First-principles data

With r²SCAN ΔSCF on r²SCAN+rVV10 geometries, we obtain for a C atom (bonded to H, 2 C and Mo; one of 2 alike) of intact adsorbed Mo(C6H6)2 on (2×2)-O/Ru(0001) (0.25 ML, hcp hollow) (at a coverage of 0.99/nm²) (remark: its lab check passed, but had no case like this; partly dissociated, with a bond stretched by over 18%; at best metastable, as a reacted form is lower; a bond of the surface opens) a core-level C 1s binding energy (from the Fermi level, calibrated to one measured line) of 283.89 eV.
With binary-encounter-Bethe (BEB) theory on G0W0 levels//ωB97X-D3(BJ), we obtain for gaseous HfF2(NH3) (name: amminedifluorohafnium) (remark: not checked against measurements; the spin-orbit correction may lower a closed shell slightly too much) a total electron-impact ionization cross section at 8 eV of 1.05 Å², a total electron-impact ionization cross section at 10 eV of 2.05 Å², a total electron-impact ionization cross section at 12 eV of 2.82 Å², a total electron-impact ionization cross section at 15 eV of 3.77 Å², a total electron-impact ionization cross section at 20 eV of 5.70 Å² and a total electron-impact ionization cross section at 30 eV of 8.36 Å².
With HSE06, we obtain for N-site O complexed with Al-site Y in 2H-AlN (charge 0, spin 1/2, about C1 symmetry, nucleus: Y with 4 N at 2.14 to 2.92 Å and 1 O at 2.22 Å, part of the defect, 2.99 Å from the atom with the most spin) (remark: this charge is never the stable one) a net spin on the atom (in its Voronoi cell) of 0.230 electrons, a net s spin on the atom (in its PAW sphere) of 0.016 electrons, a net p spin on the atom (in its PAW sphere) of 0.083 electrons, a net d spin on the atom (in its PAW sphere) of 0.138 electrons and a net f spin on the atom (in its PAW sphere) of 0.012 electrons.
With HSE06, we obtain for a Si-site vacancy close to the SiO$_{2}$/Si$_{0.5}$Ge$_{0.5}$(001) interface with relaxed Si$_{0.5}$Ge$_{0.5}$ (1.8 Å into the Si0.5Ge0.5 from interface 2, at a site bonded to 1 Ge + 1 O + 2 Si, Fermi level at the VBM of Si0.5Ge0.5, against Si) (remark: one site in one model; not converged with the cell's size; not checked against measurements) a formation energy (charge 0) of 2.76 eV and a formation energy (charge -1) of 3.01 eV.
Calculations on inward transport of hydrogen atoms at the (111)-oriented palladium surface (weakest-bound adatom at 15.1 H/nm² coverage (9 per cell), other adatoms staying on the surface, most stable surface site → most stable site within 2.15 Å below the surface, tunneling neglected) with r²SCAN+rVV10 + harmonic transition-state theory on rescaled rev-vdW-DF2 geometries and vibrations (remark: not checked against measurements) yield a log10 of the rate constant in s⁻¹ (200 °C) of 7.5, a log10 of the rate constant in s⁻¹ (300 °C) of 8.5 and a log10 of the rate constant in s⁻¹ (400 °C) of 9.2.
With rev-vdW-DF2, we obtain for atomic H adsorbed on Ni/Si-terminated NiSi(111) precovered with 1.3 iPr-amd per nm² (1.54 nm² cell, iPr-amd: N,N'-diisopropylacetamidinate) a net Bader charge on the adsorbate of -0.64 e, a work function change on adsorption of 0.00 eV and a highest harmonic wavenumber of the adsorbate of 2018 cm-1.
Calculations on Ga-site In complexed with a Ga vacancy in α-GaN (charge -2, spin 1/2, about Cs symmetry, nucleus: Ga with 4 N at 1.93 to 1.96 Å, 3.02 Å from the atom with the most spin) with r²SCAN on HSE06 geometries (remark: the isotropic part lacks core polarization; in a test radical the isotropic part was over 25% off the all-electron value) yield an isotropic ⁶⁹Ga hyperfine coupling a of -8.25 MHz and an axial ⁶⁹Ga hyperfine coupling b (A∥ = a + 2b) of 0.17 MHz.
Calculations on O-site Br in monoclinic Ga$_{2}$O$_{3}$ (+1 charged defect at the 3-coordinated O site linking two Ga-centered octahedra) with PBEsol yield an on-site force constant of Br (softest direction) of 8.0 eV/Å², an on-site force constant of Br (intermediate direction) of 9.5 eV/Å² and an on-site force constant of Br (stiffest direction) of 15.3 eV/Å².